DFT results

Task: estimate the r2SCAN meta-GGA result for CaMg6Y5 in Immm.
Answer: electrons per atom (filled shells, Y 4d) 2.5 and band centre from the Fermi level (filled shells, Y 4d) -1.07 eV